At the HSE06 level, an O vacancy with added N near the interface of amorphous HfO2 on amorphous SiO2 (0.8 Å into the amorphous SiO2 from interface 1) (remark: one site in one model) shows a total spin moment in charge state +1 of 0.00 μ_B, a distance from the N atom to its nearest bonded neighbor, O, in the +1 charge state of 1.502 Å and an IAO charge of the N atom, charge state +1 of -0.63 e. At the HSE06 level, a V_O centre in the near-interface region of the SiO2/4H-SiC(1-100) system (distance to interface 1 = 0.4 Å, in a-SiO2, Si coordination number 2) (remark: one site in one model) shows a total spin moment in charge state 0 of 0.00 μ_B and a d(Si–Si), shortest across the vacancy in the 0 charge state of 2.47 Å.